{"formula": "Cu2CdGeS3Se(010)", "sg": "Cm", "case": "7.8 Å thick film", "xc": "r²SCAN+rVV10", "theoretical lowest direct band-gap energy E_dir [eV]": 1.625}
{"formula": "Zn2Sn2PAs3", "sg": "P1", "xc": "MN15", "theoretical energy band gap [eV]": 2.3}
{"formula": "WRh2(001)", "sg": "I41/amd", "case": "11.5 Å thick film", "xc": "BEEF-vdW", "theoretical energy band gap [eV]": 0.0}
{"formula": "Pb2HfRuO6", "sg": "I4/m", "case": "neutral Pb vacancy, 30-atom cell", "xc": "HSE06", "total spin magnetic moment of the cell [μ_B]": 8, "largest local spin magnetic moment μ_spin [μ_B]": 1.679}
{"formula": "CsCuF3(100)", "sg": "P4/mbm", "case": "12.9 Å thick film", "xc": "PBEsol", "total magnetic moment per atom [Bohr magnetons per atom]": 0.0}
{"formula": "ZrCoGe", "sg": "P4/nmm", "xc": "MS0", "density of electronic states g(E) within roughly 0.2 eV on either side of the Fermi level [states/eV per atom]": 0.698}
{"formula": "Hf2TiNbN4", "sg": "I-4m2", "case": "(100) surface, 6.6 Å film", "xc": "HSE06", "theoretical energy band gap [eV]": 0.0}
{"formula": "Mn6FeCo5(001)", "sg": "Immm", "case": "17.8 Å thick film", "xc": "r2SCAN", "remark": "doubtful", "work function φ [eV]": 4.5}
{"formula": "V3S4", "sg": "P63/m", "xc": "PBEsol+DMFT", "largest persistent d-electron local moment in the paramagnet [μ_B]": 0.433, "largest instantaneous d-shell moment m_inst [μ_B]": 1.886}
{"formula": "ordered Bi2Te1.5Se0.5S", "sg": "Cm", "xc": "SCAN+rVV10", "remark": "doubtful: it includes the strain energy of another functional's geometry", "mixing enthalpy with respect to C2/m Bi2Te2S and C2/m Bi2Se2S [meV per atom]": 2.941}
{"formula": "AuCu2Sn4(10-11)", "sg": "R-3m", "case": "11.2 Å thick film", "xc": "HSE06", "density of electronic states g(E) within roughly 0.2 eV on either side of the Fermi level [states/eV per atom]": 0.343}
{"formula": "Y3NO3", "sg": "R-3m", "case": "arsenic substituting for nitrogen, site fraction 1/4", "xc": "r2SCAN", "a [angstrom]": 6.838, "c-axis length [angstrom]": 16.94, "average distance from the dopant site to its 4 nearest neighbors [angstrom]": 2.678, "relative change in volume per atom [%]": 3.834}